First-principles data

* CoSi in P213, interstitial I, I takes a site of Si and pushes that atom out, under 1 bar of I2, if no compound forms: r2SCAN+rVV10 on rescaled r2SCAN geometries (remark: not checked against measurements; the small cell strains the interstitial, raising its energy) log10 of the solubility in I atoms per host atom (100 °C) -169.4, log10 of the solubility in I atoms per host atom (400 °C) -96.1, log10 of the solubility in I atoms per host atom (800 °C) -62.1
* IrAl in Pm-3m, interstitial I, under 1 bar of I2, if no compound forms: r2SCAN meta-GGA (remark: not checked against measurements; the real crystal is probably full of vacancies, unlike this ideal one; the small cell strains the interstitial, raising its energy) log10 of the solubility in I atoms per host atom (100 °C) -199.2, log10 of the solubility in I atoms per host atom (400 °C) -112.5, log10 of the solubility in I atoms per host atom (800 °C) -72.2
* NiSi in Pnma, I interstitial, I pushes one Si aside and takes its lattice position, HI/H$_2$ atmosphere at 1 bar of each gas, barring compound formation: r2SCAN+rVV10 on rescaled r2SCAN geometries (remark: not checked against measurements; the lowest interstitial has a host atom off its site, which may take a high barrier to reach; the small cell strains the interstitial, raising its energy) log10 of the solubility in I atoms per host atom (100 °C) -97.6, log10 of the solubility in I atoms per host atom (400 °C) -56.5, log10 of the solubility in I atoms per host atom (800 °C) -37.4